rhombohedral Sr2SSe (R-3m) was studied in r2SCAN, where its computed band gap equals 2.70 eV.